## cubic CaLaAuZn (F-43m, cubic)
SCAN+rVV10 results
ΔHf: -0.68 eV per atom

## orthorhombic PdCoNi4 (Pmmm, orthorhombic)
GAM results
volume per atom: 11.9 Å3/atom

## CuIn2BiSe2 (I-4m2)
PET-MAD-S 1.6 (machine-learned potential) results
arithmetic mean of the Voigt and Reuss shear moduli: 18.74 GPa
E_VRH: 49.86 GPa
elastic constant C11: 80.46 GPa
elastic constant C12: 29.79 GPa
elastic constant C13: 40.60 GPa
elastic constant C33: 59.87 GPa

## orthorhombic Mn5Co6Si (Immm, orthorhombic), ε_biax = +4.5% in the (001) plane
MACE-MPA-0 (machine-learned potential) results
volume per atom: 12.3 Å3/atom

## rhombohedral S (R-3, rhombohedral)
HSE06+D3 results
calculated bandgap energy: 3.43 eV
experiment: S (native sulfur, Fddd): band gap 2.6 eV (approximate)

## Li3PSe4 (Pmn21), -2.4% biaxial strain in the (010) plane
DFT-HSE06 results
calculated bandgap energy: 2.91 eV

## MgRuIn (Amm2), -3.6% biaxial strain in the (001) plane
r2SCAN+D3(BJ) results
volume per atom: 16.0 Å3/atom

## K2NiF4-type La2NiO4
GAM results
ΔHf: -2.25 eV per atom

## CdAl2O4 (P21/m)
AM05 results
remark: doubtful: it includes the strain energy of another functional's geometry
ΔHf: -2.42 eV per atom
experiment: CdAl2O4 (cubic): formation enthalpy -1916.9 kJ/mol (298 K)

## rhombohedral CaSbO3 (R-3, rhombohedral)
r2SCAN+D3(BJ) results
volume per atom: 13.5 Å3/atom

## trigonal Ga5B3N7As (P3m1, trigonal)
rVV10 results
ΔHf: -0.31 eV per atom

## tetragonal Ba5As2OTe (P4/mmm, tetragonal)
MACE-MPA-0 (machine-learned potential) results
volume per atom: 36.9 Å3/atom